Simulation summary

DFT-HSE06 gives Zr2RuVN4 [No. 156] a calculated band gap of 0.00 eV.